Calculated properties

clean W(110) surface, reaction Hf(NMe2)4 → C8H23HfN4* + H* (by C-H scission; Hf(NMe2)4 = tetrakis(dimethylamido)hafnium) at a full inhibitor layer of chlorotrimethylsilane (bound by SiMe3Cl → SiC3H9* + Cl*; 2.0 per nm²), less one molecule per cell,, cell footprint 1.48 nm² | r²SCAN+rVV10 (remark: an unconfirmed saddle; the inhibitors move aside, over an unknown barrier) | reacting C-H distance at the transition state 1.49 Å | reacting H-W distance at the transition state 1.83 Å | reacting C-W distance at the transition state 2.47 Å